Computed values

With LAK, we obtain for the (110) surface of AlSb [F-43m] (13.1 Å film) a surface energy per unit area of 0.67 J m-2.